First-principles data

With PBEsol + Landauer transport, we obtain for Ta at the Σ = 5 (310)[001] symmetric tilt grain boundary in bcc W (substituting for W, 1.26 solute atoms per nm²) (remark: the same calculation in r2SCAN missed its lab check on pure metals' clean boundaries; may not be converged) a ΔγGB (specific resistance change from the clean GB) of 0.040 fΩ m², a specific resistance of 1.07 fΩ m², a mean electron reflectance of 50.5 % and a Landauer conductance divided by cross-sectional area of 0.4713 ×10¹⁵ S/m².